Calculated properties

| compound | case | theory | remark | result |
|---|---|---|---|---|
| α-alumina | Fe substituting for Al | DFT-HSE06 | less sure for a partly filled d or f shell; the host's gap may be too narrow; this method missed its lab check | transition level above valence band (-1/-2) 7.53 eV; transition level below conduction band (-1/-2) 0.58 eV |
| cleavage of the Si–N bond of the silicon nitride cluster model Si(NH₂)₃-NHSi(NH₂)₃ by HF in aqueous solution | associative pathway, 3 additional explicit waters, etchant concentration 1 mol/L | r2SCAN-D4/SMD//B3LYP-D4 | this method missed its lab check | Gibbs energy of the fourth transition state relative to the separated reactants (Si-N breaks, 25 °C) -25.2 kJ/mol; Gibbs energy of the product complex relative to the separated reactants (25 °C) -86.4 kJ/mol |
| gas-phase dissociation Mo(allyl)(CO)2 → Mo(allyl)(CO) + CO | - | ωB97M-V//ωB97X-D3(BJ) | not checked against measurements; a ground state's spin is unsure | bond dissociation energy at 0 K 1.65 eV |
| gas-phase reaction Hf(NMe2)3(OMe) → Hf(NMe2)3 + OMe | - | ωB97M-V//PBE0-D3(BJ) | not checked against measurements | bond dissociation enthalpy at 298 K 503.1 kJ/mol; Gibbs energy of reaction at 298 K and 1 bar 456 kJ/mol; Gibbs energy of reaction at 500 K and 1 bar 421 kJ/mol; Gibbs energy of reaction at 700 K and 1 bar 386 kJ/mol |
| CHOH(ads) on Ru(0001) with an initial EtCp coverage of 1.9 per nm² | A = 1.59 nm² | optB88-vdW//rev-vdW-DF2 | the same calculation in rev-vdW-DF2 missed its lab check on clean surfaces; an adsorbed state may be short-lived; the clean surface's cell may differ in width | change in adsorption energy from the clean surface (positive if weaker) 0.09 eV |
| O vacancy in the vicinity of the a-InGaZnO₄/a-SiO₂ interface (model no. 2) | a-SiO₂ side, 1.7 Å from interface 1, site with 2 Si nearest neighbors | DFT-r2SCAN | one site in one model; shallow levels aren't counted; includes a wider rearrangement of the stack | stable charge with the Fermi level at the VBM of amorphous InGaZnO4 2 e; stable charge with the Fermi level at the CBM of amorphous InGaZnO4 0.00 e |
| gas-phase reaction InH2Me → InH + CH4 | - | ωB97M(2)//PBE0-D3(BJ) | not checked against measurements | activation enthalpy at 298 K (one step) 243.8 kJ/mol |
| gas-phase dissociation AlMe(hfac) → Al(hfac) + CH3 | hfac: hexafluoroacetylacetonato | r2SCAN-D4//ωB97X-D3(BJ) | not checked against measurements | bond dissociation energy at 0 K 3.11 eV |
| the gas-phase reaction Cr(CO)5(py) → Cr(CO)5 + pyridine | py: pyridine | PBE0-D3(BJ) | - | Cr-N distance to the leaving ligand in the reactant 2.153 Å; total Wiberg-Mayer bond order to the leaving ligand 0.29; relaxed force constant of the bond that breaks 116 N/m; Bader charge on the leaving ligand in the reactant 0.08 e; electronic dissociation energy to unrelaxed fragments 148 kJ/mol |
| fluorine-doped silicate glass (SiOF) with 7 at% F (Si₃₆F₈O₆₈ supercell) | one H2O molecule, at the top of the barrier for crossing a ring of 11 Si and 11 O at one periodic cell's bottleneck, centred 1.96 Å from the nearest atom of the undisturbed structure, closest gas–glass contact H–O 2.30 Å | r2SCAN+rVV10 | the glass is a bond-switching model | harmonic wavenumber of the guest with the glass held still (7th highest mode) 210 cm-1; harmonic wavenumber of the guest with the glass held still (8th highest mode) 130 cm-1 |
| the gas-phase dissociation AlCp → Al + Cp | - | PBE0-D3(BJ)//ωB97X-D3(BJ) | not checked against measurements | bond dissociation energy at 0 K 3.97 eV |
| Ge (germanium) | Y on a lattice site, -1 charge state, lattice parameters fixed at experimental values | DFT-r2SCAN | such values missed their lab check; one k-point can split like atoms by about 0.3 eV | initial-state Ge 2p binding-energy shift from the perfect crystal (one atom 4.7 Å from the defect's centre, the higher in value of 2 sorts there) -0.08 eV |